Simulation summary

DFT-HSE06 run on tetragonal calcium copper germanide (CaCu2Ge2) (I4/mmm) (remark: not checked against measurements) finished: AFS (sum of spin-up and spin-down) = 24.4 Å⁻², Fermi velocity averaged over the Fermi surface = 10.6 ×10⁵ m/s, DOS at EF = 0.250 states/(eV atom)
DFT-PBEsol run on rutile TiO2 with 1 Ti replaced by In and 1 by P in a supercell of 8 formula units, lowest arrangement found, stress-free, space group Cm, the ideal rutile cell's axes a ≤ b (remark: not checked against measurements; the cell is polar, so this may be a frozen ferroelectric's response; undoped rutile TiO2 comes out much too soft; includes local shifts around the defects) finished: ionic polarization P_ion (nominal charges) = 22.1 μC cm⁻²
RPBE//rev-vdW-DF2 run on Cl loss from SiCl3* to give SiCl2* and Cl* on the Si-terminated (210) facet of TiSi (axis convention b < c < a) finished: Ea from the adsorbed reactant = 0.12 eV
rev-vdW-DF2 run on adlayer of tmeda on Al/Co-terminated CoAl(110), 0.91 nm² cell, tmeda: tetramethylethylenediamine (remark: not checked against measurements) finished: average chemisorption or physisorption energy per adsorbate at 1.1 per nm², negative if bound = -1.30 eV, average chemisorption or physisorption energy per adsorbate at 2.2 per nm², negative if bound = -0.96 eV
DD-r2SCAN run on gallium monoarsenide (GaAs), O-H pair (O_As–H_i), in its lowest form at each charge finished: (2+/0) CTL above the VBM = 0.28 eV, dε(+2/0)/dP, referenced to the VBM = -69 meV/GPa, pressure coefficient of the energy separation from the (+2/0) level up to the CBM = 183 meV/GPa
rev-vdW-DF2 run on adsorbed Sc(CH3CH(CH2)CH3)I2 on the aluminum/scandium-terminated (111) surface of Al3Sc finished: net QTAIM charge on the adsorbate = -0.42 e, work function change upon adsorption at one adsorbate per 1.16 nm² = -0.17 eV, maximum harmonic vibrational wavenumber of the adsorbate = 3013 cm⁻¹
ωB97M(2)//PBE0-D3(BJ) run on gas-phase reaction TiCp(OtBu)3 → TiCp(OH)(OtBu)2 + Me2C=CH2 (remark: not checked against measurements) finished: ΔH_rxn at 298 K = 80.6 kJ/mol
LAK on r2SCAN geometries run on underdense amorphous InGaZnO4 of density 5.24 g/cm³, Zn atom (bonded to 4 O at 1.93 to 2.11 Å), defect-free, quenched sample 8 (remark: such values missed their lab check; a learned potential made the glass) finished: ⁶⁷Zn quadrupolar coupling constant C_Q = 18.4 MHz